Computed values

Q: What does GGA-PBEsol give for a single Bi atom adsorbed on Cu(110) (remark: the same calculation in r2SCAN+rVV10 missed its lab check on barriers)?
A: The hopping barrier along the easiest diffusion direction is 0.284 eV and the activation energy for adatom hopping in the second easiest direction is 1.390 eV.